DFT results

When the point defect Nb_U in orthorhombic K2UO4 (Cmmm, No. 65) (dopant: Nb, 25%) is calculated with DFT (PBEsol), the net spin magnetic moment per cell is 1 μB and the highest spin moment of any atom is 0.159 μB.
We ran LDA+U on the point defect Li_Sc in thortveitite-type Sc2Si2O7 (1-in-8 replacement) and found that its net spin magnetic moment per cell is 2 μB and its highest spin moment of any atom is 0.457 μB.
When the point defect Vac_Sb[0] in orthorhombic Ga6PAs3Sb2 (C222, No. 21) (24-atom simulation cell) is calculated with DFT (r2SCAN) (remark: doubtful: the moment doesn't fit the electron count, so bands are partly filled on this k-mesh), the net spin magnetic moment per cell is 0.760 μB and the highest spin moment of any atom is 0.132 μB.
When the point defect Hg_In (site 1 of 2) in rhombohedral RbAcIn2Br6 (R3, No. 146) (1-in-6 replacement) is calculated with PBEsol+SOC, the net spin magnetic moment per cell is 0.999 μB, the highest spin moment of any atom is 0.329 μB and the max. abs. orbital moment on a single atom is 0.004 μB.